Simulation summary

PET-MAD-S 1.6 (machine-learned potential) gives C2 Sc2 V1(010) surface in C2/c, monoclinic (14.5 Å thick) a surface energy of 2.2 J/m².

DFT (LDA) gives Ag1 Ca1 Pd1 Si2(100) surface in I4̄m2, tetragonal (10.5 Å thick) (remark: doubtful: it includes the strain energy of another functional's geometry) a surface energy of 1.3 J/m².